Simulation summary

formula & system & theory & remark & result \\
\hline
reaction HCl* → Cl* + H* on Si-terminated tetragonal MoSi2(112) precovered with 4.8 Si per nm² & A = 1.24 nm² & harmonic transition-state theory on RPBE//rev-vdW-DF2 & an adsorbed state may be short-lived & log10 of the backward rate constant in s⁻¹ (300 °C, per site at unit coverages) -1.6 \\
SiBr_ads → Br_ads + Si_ads on Si-precovered Mo(110), with 14.3 × 10^14 Si atoms/cm² already on the surface & A = 1.12 nm² & harmonic transition-state theory on optB88-vdW//rev-vdW-DF2 & the same calculation in rev-vdW-DF2 missed its lab check on clean surfaces' barriers; the surface itself rearranges; the layer rearranges into a higher form than its reference, and a lower one may exist; a lower path, on which other bonds change too, may exist & log10 of the backward rate constant in s⁻¹ (300 °C, per site at unit coverages) 4.9 \\
reaction of adsorbed Ta(CH$_{3}$CH(CH$_{2}$)CH$_{3}$)Cl$_{4}$ with adsorbed H to give adsorbed TaCl$_{4}$ and CH$_{3}$CH(CH$_{3}$)CH$_{3}$ on Al-terminated Al$_{3}$Ta(110) & - & harmonic transition-state theory on optB88-vdW//rev-vdW-DF2 & the same calculation in rev-vdW-DF2 missed its lab check on barriers; the program warned about an electronic state & log10 of the backward rate constant in s⁻¹ (300 °C, per site at unit coverages) -3.0 \\
H$_{2}$* → 2 H* on Cp-precovered Rh(111) (1.3 Cp/nm²) & A = 1.57 nm² & harmonic transition-state theory on rev-vdW-DF2 & this method missed its lab check on clean surfaces' barriers & log10 of the backward rate constant in s⁻¹ (300 °C, per site at unit coverages) 8.0; log10 of the reaction probability per collision from the gas (300 °C, if the layer doesn't block it) 0.0 \\
dissociation of adsorbed CHCHCHCHC into adsorbed CHCHCHC and adsorbed CH on the Ru/Si-terminated (110) surface of CsCl-type RuSi & - & harmonic transition-state theory on RPBE//rev-vdW-DF2 & a lower minimum than the products' lies just after the saddle & log10 of the backward rate constant in s⁻¹ (300 °C, per site at unit coverages) 10.9 \\
reaction TiBr4* + Si* → TiBr3* + SiBr* on Si-terminated C54-TiSi2(111) & - & harmonic transition-state theory on RPBE//rev-vdW-DF2 & the barrier may be too low, as DFT didn't follow the whole path & log10 of the backward rate constant in s⁻¹ (300 °C, per site at unit coverages) 8.2 \\
Mo(NH$_{3}$)I$_{4}$* → Mo(NH$_{2}$)(HI)I$_{3}$* on the Mo/N-terminated β-Mo$_{2}$N(001) surface & - & harmonic transition-state theory on r2SCAN+rVV10//rev-vdW-DF2 & the same calculation in rev-vdW-DF2 missed its lab check on barriers; the program warned about an electronic state; close to its periodic image, so may depend on the cell's size; only an estimate, as no saddle converged; a reactant or product has no intact minimum & log10 of the backward rate constant in s⁻¹ (300 °C) -3.6 \\
reaction H2* + Cl* → HCl* + H* on Al-terminated θ-CuAl2(001) precovered with 9.6 Cl per nm² & A = 1.46 nm² & harmonic transition-state theory on r2SCAN+rVV10//rev-vdW-DF2 & the same calculation in rev-vdW-DF2 missed its lab check on clean surfaces' barriers; the surface itself rearranges; the layer has a lower arrangement that the search missed; the barrier may be too high, as the path starts above the reactants' lowest state; may include a further rebuilding of the surface & log10 of the backward rate constant in s⁻¹ (300 °C, per site at unit coverages) 4.9 \\
surface reaction AlH(CH$_{3}$)$_{2}$Cl* + Ti(CH$_{3}$)Cl$_{2}$* → Al(CH$_{3}$)$_{2}$Cl* + TiH(CH$_{3}$)Cl$_{2}$* on the Al-terminated γ-TiAl(110) surface & - & harmonic transition-state theory on optB88-vdW//rev-vdW-DF2 & the same calculation in rev-vdW-DF2 missed its lab check on barriers; the saddle is only one stage's, and another may be higher; the barrier may be far too high, as the path may not begin at the reactant's lowest pose; the path may not begin at the reactant's pose; DFT didn't follow the whole path & log10 of the backward rate constant in s⁻¹ (300 °C, per site at unit coverages) 5.1 \\
reaction SiH$_{3}$SiHSiH$_{3}$* → SiH$_{3}$SiH* + SiH$_{3}$* on Si-terminated MnP-type RhSi(011) (axes b < a < c) & - & harmonic transition-state theory on rev-vdW-DF2 & this method missed its lab check on barriers & log10 of the backward rate constant in s⁻¹ (300 °C, per site at unit coverages) 3.0 \\
bond cleavage in Ta(NH)I$_{3}$* yielding TaNI$_{3}$* + H* on ε-TaN(10$\bar{1}$1) terminated by N atoms & - & harmonic transition-state theory on RPBE//rev-vdW-DF2 & a reactant or product has no intact minimum; further bonds break past the saddle & log10 of the backward rate constant in s⁻¹ (300 °C, per site at unit coverages) -8.7 \\
the reaction SiI3N(CH3)2* → N(CH3)2* + SiI3* on Si-terminated TaSi2(10-12) & - & harmonic transition-state theory on RPBE//rev-vdW-DF2 & only an estimate, as no saddle converged; further bonds break past the saddle & log10 of the backward rate constant in s⁻¹ (300 °C, per site at unit coverages) 1.1; log10 of the reaction probability per collision from the gas (300 °C) -13.9 \\